alpha-alumina (R-3c, #167), Ir atom occupying an Al lattice site, charge +3, spin 3/2, about C3 symmetry, nucleus: Ir with 6 O at 1.87 to 1.94 Å, part of the defect and with the most spin / DFT-HSE06 (remark: transition-metal guests' couplings missed their lab check; much of the isotropic part may be the PAW potential's error; the PAW potential made test molecules' isotropic parts too large; the orbital term is left out, and may be large; the isotropic part lacks core polarization; in a test radical the isotropic part was over 25% off the all-electron value) / isotropic ¹⁹³Ir hyperfine coupling a: -71.6 MHz